Calculated properties

r2SCAN run on rhombohedral LaSc₂Pd₄Al [R3̄m, rhombohedral] finished: unscreened plasma energy of free electrons = 2.86 eV, lowest plasmon = 12.08 eV, plasmonic quality −ε1/ε2 at 633 nm = 0.82, sunlight absorbed by an opaque piece = 39 %, daylight through a 10 nm film = 40 %, width of hyperbolic range = 0.00 eV
r2SCAN run on Pd2Pt5In [Pbam] finished: unscreened plasma energy of free electrons = 3.82 eV, least unscreened plasma energy over polarisations = 3.44 eV, lowest plasmon = 23.81 eV, plasmonic quality −ε1/ε2 at 633 nm = 0.70, sunlight absorbed by an opaque piece = 28 %, daylight through a 10 nm film = 20 %
r2SCAN run on PdInGa4 [I4/mcm] finished: unscreened plasma energy of free electrons = 4.89 eV, least unscreened plasma energy over polarisations = 4.10 eV, lowest plasmon = 13.83 eV, plasmonic quality −ε1/ε2 at 633 nm = 0.52, sunlight absorbed by an opaque piece = 27 %, daylight through a 10 nm film = 12 %
r2SCAN run on tetragonal LaAuSi₃ [I4mm, tetragonal] finished: unscreened plasma energy of free electrons = 5.05 eV, least unscreened plasma energy over polarisations = 3.25 eV, lowest plasmon = 14.33 eV, sunlight absorbed by an opaque piece = 38 %, daylight through a 10 nm film = 16 %, width of hyperbolic range = 0.00 eV